DFT results

CdI2, sheet, -1.5% biaxial strain in its plane by PBEsol+D3 => electron affinity 3.5 eV
Sb2STe2, sheet, +1.5% biaxial strain in its plane by HSE06 (remark: doubtful) => electron affinity 4.0 eV
BiTeCl, sheet, +1.6% uniaxial strain along a shortest lattice vector, other dimensions held by HSE06+D3(BJ) (remark: doubtful) => electron affinity 4.0 eV
PbO, sheet, +1.5% uniaxial strain in its plane, at right angles to a shortest lattice vector by r²SCAN => electron affinity 1.8 eV
Sn2CO2, sheet, +3% biaxial strain in its plane by PBE => electron affinity 6.1 eV
ZrTe2O8, sheet by RPBE => electron affinity 5.7 eV
ZrPtS4, sheet by PBE => electron affinity 5.2 eV
InS, sheet, on the lattice of InSe by PBEsol => electron affinity 5.2 eV
ordered GeS0.5Se0.5, sheet by PBE => electron affinity 3.1 eV
InGaSSe, sheet, -1.5% biaxial strain in its plane by PBEsol (remark: doubtful) => electron affinity 4.1 eV
GaSe, sheet by r²SCAN+SOC => electron affinity 3.6 eV
PtSe2, sheet, +2% uniaxial strain in its plane, at right angles to a shortest lattice vector by LDA => electron affinity 4.6 eV
WMoS4, sheet, +1.5% biaxial strain in its plane by HSEsol => electron affinity 4.1 eV
WCrO6, sheet, +3% biaxial strain in its plane by LDA (remark: doubtful) => electron affinity 8.5 eV
GeSe, sheet, +0.75% uniaxial strain along a shortest lattice vector by r²SCAN => electron affinity 3.3 eV
Si3C5, sheet, +1.6% biaxial strain in its plane by HSE06@PBE (remark: doubtful) => electron affinity 3.7 eV
In3GaSe3S, sheet, -1.2% biaxial strain in its plane by PBE (remark: doubtful) => electron affinity 4.2 eV
SnGeBi4Te8, sheet, +2% uniaxial strain in its plane, at right angles to a shortest lattice vector, other dimensions held by LDA (remark: doubtful) => electron affinity 5.2 eV
Sn2Ge2SSe3, sheet, -0.5% biaxial strain in its plane by rev-vdW-DF2 (remark: doubtful) => electron affinity 3.4 eV
SnGeSb4Te8, sheet by PBE (remark: doubtful) => electron affinity 4.9 eV
PtPdS4, sheet, +3% biaxial strain in its plane by PBE0@PBE => electron affinity 4.9 eV
As2O3, sheet by PBEsol => electron affinity 1.8 eV
GeSb2SeTe3, sheet, +2% uniaxial strain along a shortest lattice vector by PBEsol (remark: doubtful) => electron affinity 5.4 eV
MoS2, sheet, +1.5% biaxial strain in its plane by HSE06 => electron affinity 4.3 eV
GeS, sheet by HSE06@PBE => electron affinity 3.1 eV
WS2, sheet by PBE => electron affinity 3.9 eV
Hf2ZrS5Se, sheet by PBEsol => electron affinity 5.2 eV
GeBiSbSe4, sheet by PBEsol (remark: doubtful) => electron affinity 5.6 eV
CdSiCl6, sheet by LDA => electron affinity 4.2 eV
Sb2S3, sheet, +0.5% biaxial strain in its plane by PBEsol+D3 => electron affinity 5.3 eV
ordered SnS0.5Se1.5, sheet by HSE06 => electron affinity 5.0 eV
GeSSe, sheet, -1.6% biaxial strain in its plane by RPBE+D3 (remark: doubtful) => electron affinity 5.3 eV